Q: What does HSE06 hybrid DFT give for trigonal AlPd3Sc2 [#164] (remark: doubtful: it includes the strain energy of another functional's geometry)?
A: The E_form is -1.08 eV/atom.

Q: What does DFT (PBEsol) give for tetragonal NiPdPtFe [#119]?
A: The D(E) averaged from about 0.4 eV below to about 0.4 eV above EF is 1.054 states/eV per atom, the DOS spin polarization near EF is -31.63 % and the largest local magnetic moment (spin contribution) is 3.086 μB.

Q: What does HSE06 hybrid DFT give for cubic Pt4Se3S [#221]?
A: The D(E) averaged from about 0.4 eV below to about 0.4 eV above EF is 0.370 states/eV per atom.

Q: What does r2SCAN meta-GGA give for tetragonal Al4Ir2Cu [#123]?
A: The D(E) averaged from about 0.4 eV below to about 0.4 eV above EF is 0.334 states/eV per atom.

Q: What does r²SCAN+D3(BJ) give for a two-dimensional structure of rhombohedral SnZrHfSe6 [#146] (1 ML)?
A: The cleavage energy is 0.31 J/m^2.

Q: What does HISS give for a two-dimensional structure of monoclinic Mo2W3S10 [#8] (1 ML)?
A: The electron affinity (EA) is 4.15 eV.

Q: What does HISS give for Nb3MoS7Se [R3m]?
A: The D(E) averaged from about 0.4 eV below to about 0.4 eV above EF is 0.471 states/eV per atom.

Q: What does rMS-RPBEl give for L12 SnPt3 [#221]?
A: The D(E) averaged from about 0.4 eV below to about 0.4 eV above EF is 0.344 states/eV per atom.

Q: What does mBEEF give for tetragonal NiCo2 [#141] (remark: doubtful: it includes the strain energy of another functional's geometry)?
A: The E_form is -0.05 eV/atom.

Q: What does r²SCAN+D3(BJ)-ATM give for cubic Ir2Sc2O7 [#227]?
A: The D(E) averaged from about 0.4 eV below to about 0.4 eV above EF is 0.474 states/eV per atom.

Task: estimate the HISS result for orthorhombic Au2RbPSe4(010) [#23] (d_slab = 16.0 Å).
Answer: ionisation energy 6.05 eV

Q: What does HSE06 hybrid DFT give for orthorhombic Sc8P4Se3S [#42]?
A: The D(E) averaged from about 0.4 eV below to about 0.4 eV above EF is 0.291 states/eV per atom and the ΔH_mix relative to Sc2PSe (Pmmn) and Sc2PS (Pmmn) is 3.395 meV per atom.

Task: estimate the PBEsol+D3 result for tetragonal SnAg2(100) [#139] (d_slab = 9.1 Å).
Answer: D(E) averaged from about 0.2 eV below to about 0.2 eV above EF 0.329 states/eV per atom

Q: What does MACE-MPA-0 (machine-learned potential) give for triclinic Be2Si2PSbAs2 [#1]?
A: The atomic volume is 19.9 A^3/atom.

Task: estimate the r2SCAN meta-GGA result for an As substitutional on Si (AsSi) (next to 4 Hf, 2 Si and 3 Zr) in orthorhombic ZrHfSi2 [#38] (1 out of 12).
Answer: unit-cell edge length a 3.771 Å, unit-cell parameter b 3.730 Å, lattice constant c 9.846 Å, mean distance between the dopant and its 9 nearest neighbours 2.731 Å and volume change per atom 0.553 %

Q: What does DFT (PBEsol) give for tetragonal CuPt2Co [#139]?
A: The D(E) averaged from about 0.2 eV below to about 0.2 eV above EF is 1.189 states/eV per atom, the mean carrier speed at the Fermi energy is 2.846 10⁵ m/s, the DOS spin polarization near EF is -63.09 %, the polycrystalline shear modulus in the Voigt-Reuss-Hill approximation is 93.90 GPa, the E_Hill is 249.0 GPa and the elastic modulus C11 is 327.7 GPa.

Task: estimate the DFT (PBEsol) result for PdPt3Te3Se5 [R3] (remark: doubtful: differences from other cells or methods may come from unequal k-meshes, smearings or other settings).
Answer: K0 113 GPa

Q: What does HISS give for hexagonal YFrO2(11-20) [#194] (d_slab = 5.3 Å)?
A: The calculated energy band gap is 2.88 eV.

Q: What does LAK give for monoclinic LaSbP2(010) [#8] (d_slab = 11.9 Å) (remark: doubtful: the cells may differ in a second way, such as a distortion that only some of them made, so their differences needn't come from the stated change)?
A: The calculated energy band gap is 0.30 eV.

Q: What does BLYP give for the (0001) surface of 9R Li [R-3m] (5.0 Å film)?
A: The D(E) averaged from about 0.2 eV below to about 0.2 eV above EF is 0.553 states/eV per atom.

Q: What does HSE06 hybrid DFT give for a neutral Sb-on-In antisite (SbIn) (site 3 of 6) in monoclinic In2AsSb [#6] (24-atom supercell)?
A: The calculated HOMO-LUMO gap is 0.041 eV.

Task: estimate the DFT (PBEsol) result for a P substitutional on As (PAs) in cubic ScBa2AsO6 [#225] (1 out of 4).
Answer: substitution energy -1.81 eV

Q: What does DFT (PBEsol) give for a (10-10)-oriented film of Cr2W (about 8 Å thick, with molybdenum in place of the outermost chromium)?
A: The ⟨dNN⟩ is 2.411 Å, the distance between the outermost atomic planes is 7.411 Å and the distance from a substituted site to the nearest host atom in the film is 2.407 Å.

Task: estimate the DFT (PBEsol) result for the (11-20) surface of LaScSe2 [R-3m] (4.0 Å film) (remark: doubtful).
Answer: D(E) averaged from about 0.2 eV below to about 0.2 eV above EF 1.021 states/eV per atom